Computed values

formula & symmetry & system & functional & result \\
\hline
Pb3S2Se & Immm & - & PET-OMAD-S (machine-learned potential) & bulk modulus 52 GPa \\
cubic PtAuTiMg & F-43m & - & r²SCAN & density 11.79 g/cm³; mean distance to the nearest neighbour 2.769 Å; lattice constant a 6.396 Å; mean distance from the Au site to its 12 nearest neighbours 2.912 Å \\
orthorhombic ZrSrO3 & Pnma & (001) in-plane biaxial strain of +1% & HSE & calculated smallest direct gap 5.302 eV \\
hexagonal Ga3AlAg6La2 & P-6m2 & - & GGA-PBEsol & density of states within about 0.4 eV of the Fermi level 0.582 states/eV per atom; shear modulus (Hill average) 29.95 GPa; Young's modulus (Hill average) 80.90 GPa; elastic constant C11 116.7 GPa; elastic constant C12 71.67 GPa; elastic constant C13 74.26 GPa \\
monoclinic MoPb2CaO6 & C2/m & - & HSE & calculated band gap 2.28 eV \\
rhombohedral GaZnNiLa & R3m & - & HSE12+SOC & volume 19.9 Å³ per atom \\
tetragonal GaAu2AgBa & I-4m2 & - & r²SCAN & energy of formation -0.49 eV per atom \\
tetragonal WZr4 & I4/m & - & r²SCAN+rVV10 & energy of formation 0.08 eV per atom \\
Pb2HgSeTe2 & P1 & - & r²SCAN & calculated band gap 0.65 eV \\
LaRu2Si2N & I4/mmm & - & HSE & elastic constant C33 272.3 GPa; elastic constant C44 66.45 GPa; Poisson's ratio (Hill average) 0.337; longitudinal speed of sound in a polycrystal 6.254 km/s; transverse speed of sound in a polycrystal 3.102 km/s; elastic Debye temperature 412.8 K \\
hexagonal Al3Ga2IrSc3 & P-62m & - & HSE12s+SOC & density of states within about 0.2 eV of the Fermi level 0.274 states/eV per atom \\
orthorhombic Zr3TiN4 & Pmmm & - & PET-MAD-S 1.6 (machine-learned potential) & volume 11.6 Å³ per atom \\